First-principles data

compound & symmetry & system & functional & result \\
\hline
MgPdO3 & No. 161 & for T = 300 K & DFT-r2SCAN & a-axis phonon thermal conductivity κph 34 W/(m·K); κ_lat (b axis) 34 W/(m·K); lattice thermal conductivity along the c axis 42 W/(m·K) \\
phosphoryl nitride & No. 24 & for T = 600 K & DFT-r2SCAN & a-axis phonon thermal conductivity κph 24 W/(m·K); κ_lat (b axis) 28 W/(m·K); lattice thermal conductivity along the c axis 22 W/(m·K) \\
Ba2ZrTe2S2 & No. 139 & for T = 600 K & r2SCAN+rVV10 & phonon thermal conductivity 1.5 W/(m·K); κL (isotopically pure) 1.5 W/(m·K); κph with boundary scattering for 100 nm grains 1.3 W/(m·K); phonon thermal diffusivity Dph 1.1 mm²/s; constant-volume volumetric heat capacity ρc_v 1.30 MJ/(m³ K); heat-capacity-weighted anharmonic phonon linewidth as a percentage of frequency 7.1 \\
YCuZnAs2 & No. 156 & for T = 300 K & DFT-r2SCAN & phonon thermal conductivity 3.2 W/(m·K); κL (isotopically pure) 3.2 W/(m·K); κph with boundary scattering for 100 nm grains 2.3 W/(m·K); phonon thermal diffusivity Dph 1.6 mm²/s; constant-volume volumetric heat capacity ρc_v 2.03 MJ/(m³ K); heat-capacity-weighted anharmonic phonon linewidth as a percentage of frequency 3.7 \\